HSE06 hybrid DFT run on O6 Pd1 Rb2 Tl2 [C2/m] finished: computed minimum direct band gap = 2.93 eV, computed band gap in the presence of spin-orbit coupling = 2.88 eV, computed lowest direct energy gap with spin–orbit effects = 2.93 eV
r2SCAN+U run on Cs2 Np1 O4 [I4/mmm] finished: computed minimum direct band gap = 2.08 eV, computed band gap in the presence of spin-orbit coupling = 1.37 eV
HSE06 hybrid DFT run on H6 K1 Rb3 Tl2 [P-3m1] finished: computed minimum direct band gap = 2.85 eV, computed band gap in the presence of spin-orbit coupling = 2.32 eV, computed lowest direct energy gap with spin–orbit effects = 2.62 eV
GW (G0W0@r2SCAN) run on Ag2 Al1 Ga1 Se4 [I-4] finished: computed minimum direct band gap = 2.04 eV, renormalisation factor Z at the valence-band maximum = 0.77, quasiparticle residue at the bottom of the conduction band = 0.80, computed band gap in the presence of spin-orbit coupling = 2.00 eV, computed lowest direct energy gap with spin–orbit effects = 2.00 eV